First-principles data

Formula	Space group	System	Theory	Valence band maximum below the vacuum level [eV]
monoclinic vanadyl arsenate (010) surface	P2_1/c, No. 14	-	r2SCAN meta-GGA	8.50
alpha-gallium germanium telluride (0001) surface	-	-	r2SCAN+D4	5.17
popovite (Cu5O10As2)	-	(110) surface	r2SCAN meta-GGA	6.38
Cu2MgGeTe4	I-42m	(001) surface	r2SCAN+rVV10	4.91
tetragonal barium peroxide (001) surface	I4/mmm, No. 139	-	r2SCAN+rVV10	4.64
rhombohedral AlGaAsP (11-20) surface	R3m, No. 160	-	r2SCAN meta-GGA	5.51
double perovskite WMgLaNaO6 (001) surface	C2/m, No. 12	-	r2SCAN meta-GGA	5.67
orthorhombic AgAsF7 (011) surface	Pnma, No. 62	-	r2SCAN+rVV10	9.64
orthorhombic W2Bi2O9 (310) surface	Pbcn, No. 60	-	r2SCAN meta-GGA	7.32
Sr3Ge2O7	P-1	(011) surface	r2SCAN+rVV10	5.73
rhombohedral K3SbSeS3 (11-20) surface	R3c, No. 161	-	r2SCAN meta-GGA	4.30
monoclinic Mn2Ge3O8 (100) surface	C2/m, No. 12	-	r2SCAN meta-GGA	4.07